Computed values

[HISS] interstitial H near the interface of Al2O3 on As-terminated GaAs(001), 1.0 Å into the GaAs from interface 2, the lower As-terminated (001) face of GaAs against Al2O3, bonded to 1 As at charge +1, bonded to 1 As at charge -1 (remark: one site in one model; the same calculation in HSE06 missed its lab check): +1/-1 CTL relative to the GaAs VBM = 1.17 eV